Computed values

r2SCAN meta-GGA run on (100)-oriented SrCaCr2O8 surface (space group No. 119), film 11.1 angstroms in thickness finished: valence band maximum below the vacuum level = 7.55 eV